r2SCAN+rVV10 predicts that the reaction HfCl4 → HfCl3* + Cl* at a full inhibitor layer of aniline (bound by aniline → aniline*; 0.9 per nm²) on amorphous Al2O3 with 7.2 F per nm² (1.11 nm² cell) (remark: one patch of a glass that a learned potential made; the slab has a lower form) has a Hf–F distance between the reacting atoms in the transition state of 2.15 Å, a Cl–Al distance between the reacting atoms in the transition state of 3.01 Å, a Hf–Cl distance between the reacting atoms in the transition state of 2.49 Å and a F–Al distance between the reacting atoms in the transition state of 1.73 Å.